Calculated properties

According to DFT (r2SCAN), GdCo4B4 (P42/nmc) has a largest atomic magnetic moment of 6.95 μB, a μ0M of 1.28 T, an unsigned degree of spin polarisation at EF of 63 % and an E(lowest non-FM order) − E(FM) of 12 meV per magnetic atom.
According to r²SCAN+U+rVV10, MnBr4 (C2/c) has a largest atomic magnetic moment of 3.67 μB, a μ0M of 0.26 T, an unsigned degree of spin polarisation at EF of 95 % and an E(lowest non-FM order) − E(FM) of 23 meV per magnetic atom.
According to DFT (r2SCAN), TaV2N3 (C2/m) has a largest atomic magnetic moment of 1.61 μB, a μ0M of 0.00 T and an E(lowest non-FM order) − E(FM) of -226 meV per magnetic atom.
According to r²SCAN+rVV10, Ba5Bi3 (P63/mcm) (remark: the magnetic order is undecided) has a largest atomic magnetic moment of 0.06 μB and a μ0M of 0.03 T.
At the DFT (r2SCAN) level, Ca2InRuO6 (C2/m) shows a largest atomic magnetic moment of 1.59 μB, a μ0M of 0.00 T and an E(lowest non-FM order) − E(FM) of -19 meV per magnetic atom.
According to DFT (r2SCAN), Y2MnS4 (Cmc21) has a largest atomic magnetic moment of 4.34 μB, a μ0M of 0.00 T and an E(lowest non-FM order) − E(FM) of -11 meV per magnetic atom.
According to DFT (r2SCAN), Co3Ir (Pm-3m) has a largest atomic magnetic moment of 2.14 μB, a μ0M of 1.69 T, an unsigned degree of spin polarisation at EF of 55 % and an E(lowest non-FM order) − E(FM) of 148 meV per magnetic atom.
At the DFT (r2SCAN) level, AgZn(SeO4)2 (C2/m) shows a largest atomic magnetic moment of 0.47 μB, a μ0M of 0.00 T and an E(lowest non-FM order) − E(FM) of -9 meV per magnetic atom.